Simulation summary

BaGaF$_{5}$ (space group P2$_{1}$); r²SCAN; average QTAIM charge of Ba 1.77 e; average QTAIM charge of Ga 2.19 e; average QTAIM charge of F -0.79 e
Co$_{2}$PdPtGe$_{2}$ (space group P4mm); r²SCAN; average QTAIM charge of Co 0.11 e; average QTAIM charge of Pd -0.17 e; average QTAIM charge of Pt -0.54 e; average QTAIM charge of Ge 0.25 e
Ba$_{3}$Pt$_{4}$Bi$_{4}$ (space group P$\bar{1}$); r2SCAN+rVV10; average QTAIM charge of Ba 1.32 e; average QTAIM charge of Pt -0.98 e; average QTAIM charge of Bi -0.02 e
Mg$_{3}$MoPd$_{12}$ (space group P4/mmm); r²SCAN; average QTAIM charge of Mg 1.61 e; average QTAIM charge of Mo 1.09 e; average QTAIM charge of Pd -0.49 e
Zr$_{3}$P$_{2}$ (space group Pnma); r²SCAN; average QTAIM charge of Zr 1.28 e; average QTAIM charge of P -1.92 e
C$_{8}$H$_{7}$NS (space group P2$_{1}$); r2SCAN+rVV10; average QTAIM charge of C 0.03 e; average QTAIM charge of H 0.07 e; average QTAIM charge of N -1.28 e; average QTAIM charge of S 0.50 e
La$_{2}$Pt$_{3}$CuZn$_{4}$ (space group P$\bar{4}$m2); r²SCAN; average QTAIM charge of La 1.65 e; average QTAIM charge of Pt -1.33 e; average QTAIM charge of Cu -0.17 e; average QTAIM charge of Zn 0.22 e
Mg$_{3}$In$_{3}$Sn (space group P6$_{3}$/m); r²SCAN; average QTAIM charge of Mg 1.17 e; average QTAIM charge of In -0.95 e; average QTAIM charge of Sn -0.63 e
V2Br3Cl (space group C2/m); r2SCAN+U+rVV10; average QTAIM charge of V 1.37 e; average QTAIM charge of Br -0.67 e; average QTAIM charge of Cl -0.73 e
Ba$_{2}$ZnTeS$_{5}$ (space group Cmc2$_{1}$); r2SCAN+rVV10; average QTAIM charge of Ba 1.48 e; average QTAIM charge of Zn 0.91 e; average QTAIM charge of Te 1.27 e; average QTAIM charge of S -1.03 e
C$_{15}$H$_{19}$NO$_{2}$S (space group P$\bar{1}$); r2SCAN+rVV10; average QTAIM charge of C 0.03 e; average QTAIM charge of H 0.05 e; average QTAIM charge of O -1.38 e; average QTAIM charge of N -1.07 e; average QTAIM charge of S 2.55 e
C12H8Cl2CoN4 (space group Fdd2); r2SCAN+rVV10; average QTAIM charge of Co 1.27 e; average QTAIM charge of C 0.36 e; average QTAIM charge of N -1.30 e; average QTAIM charge of H 0.12 e; average QTAIM charge of Cl -0.67 e
Cs$_{3}$SnSb$_{3}$ (space group Cm); r2SCAN+rVV10; average QTAIM charge of Cs 0.69 e; average QTAIM charge of Sn -0.04 e; average QTAIM charge of Sb -0.68 e
BaLa4Au5 (space group P4/mmm); r²SCAN; average QTAIM charge of Ba 1.19 e; average QTAIM charge of La 1.51 e; average QTAIM charge of Au -1.45 e
SrFeF5 (space group P21/c); r2SCAN+U; average QTAIM charge of Sr 1.76 e; average QTAIM charge of Fe 2.14 e; average QTAIM charge of F -0.78 e
Sc$_{6}$BiAs$_{2}$Se$_{3}$ (space group C2/m); r²SCAN; average QTAIM charge of Sc 1.62 e; average QTAIM charge of Bi -1.50 e; average QTAIM charge of As -1.87 e; average QTAIM charge of Se -1.49 e